Calculated properties

According to r2SCAN+rVV10, C14H16N2O3S (space group Pc) has a distance to the next valence band of 0.00 eV. At the r2SCAN meta-GGA level, Mg3Pd12Au (space group P4/mmm) shows a volume of 15 Å³ per atom. At the r2SCAN meta-GGA level, IrB3 (space group P-6m2) shows an interband ε2 (3 eV) of 5.2 and an interband ε2 (5 eV) of 12. At the r2SCAN meta-GGA level, Mg4RhAu3 (space group P4/mmm) shows a reflectance (450 nm) of 75 %, a reflectance (550 nm) of 76 %, a reflectance (633 nm) of 79 % and a reflectance (650 nm) of 81 %. According to r2SCAN meta-GGA, Mg2Co5PtB2 (space group P4/mbm) has a calculated band gap with spin-orbit coupling of 0.00 eV. According to r2SCAN+rVV10, Rb3LiMg2Cl8 (space group P-3m1) has a volume of 28 Å³ per atom. According to r2SCAN+U, CaCo4O8 (space group C2/m) has a net moment of 0.0 μB per atom. According to r2SCAN+rVV10, Cs3Rb2AgCl6 (space group C2/m) has an energy of formation of -2.0 eV per atom. At the r2SCAN meta-GGA level, TiPdCd (space group P4/nmm) shows a permittivity at 633 nm (ε1) of -13 and a permittivity at 633 nm (ε2) of 28. At the HSE06 hybrid DFT level, C20H15ClN2O (space group P-1) shows a calculated band gap of 2.4 eV. At the r2SCAN meta-GGA level, Ta6FeAl (space group Pm-3) shows a states at the Fermi level of 0.72 per eV per atom. According to r2SCAN meta-GGA, CaLaPd4In2 (space group P-6m2) has a mean Bader charge (Ca) of 1.40 e, a mean Bader charge (La) of 1.55 e, a mean Bader charge (Pd) of -0.88 e and a mean Bader charge (In) of 0.28 e. According to r2SCAN meta-GGA, TaMn2Ni9 (space group P4/mmm) has a volume of 12 Å³ per atom. According to r2SCAN+rVV10, C2H8Ag2ClN5O3S2 (space group P-1) has a nearest neighbours (N–H) of 1.01 Å, a nearest neighbours (O–N) of 1.25 Å, a nearest neighbours (C–N) of 1.32 Å, a nearest neighbours (C–S) of 1.73 Å, a nearest neighbours (Ag–S) of 2.42 Å and a nearest neighbours (H–Cl) of 2.47 Å. According to r2SCAN+U, LiMnF4 (space group I41md) has a nearest neighbours (Mn–F) of 1.84 Å and a nearest neighbours (Li–F) of 1.99 Å. According to r2SCAN meta-GGA, K2AgF4 (space group P21/c) has an other spins edge below the valence band top of 0.44 eV and an other spins edge above the conduction band bottom of 3.10 eV.